First-principles data

aqueous cleavage of the Si-C bond of SiF3-CH2SiH3 (a cluster model of SiC or SiCO) by water (helped by NH3), associative attack at 1 molar etchant, with 3 more water molecules included explicitly
functional: ωB97M-V/SMD//B3LYP-D4
remark: this method missed its lab check; the change with temperature is unreliable
Gibbs energy barrier at 80 °C (largest rise from the reactants or any minimum reached first): 135.4 kJ/mol
log10 of the Eyring rate per bond in s⁻¹ (80 °C, 1 mol/L of etchant): -7.2

HF-mediated aqueous cleavage of the Hf-O bond, doped/mixed HfO2 cluster model Hf(OH)3-OY(OH)2(H2O), 3 additional explicit water molecules, 1 M etchant, pathway in which the metal first binds the incoming group
functional: ωB97M-V/SMD//B3LYP-D4
remark: this method missed its lab check; the change with temperature is unreliable; a structure keeps a stray imaginary mode; the metal has fewer neighbors than in many solids, so may react far more easily than its film; the metal may hold too few waters; ωB97M-V's barriers on metals are below measured ones; forms with a further bridge, which can be much lower, were left out
Gibbs energy barrier at 80 °C (largest rise from the reactants or any minimum reached first): 57.1 kJ/mol
log10 of the Eyring rate per bond in s⁻¹ (80 °C, 1 mol/L of etchant): 4.4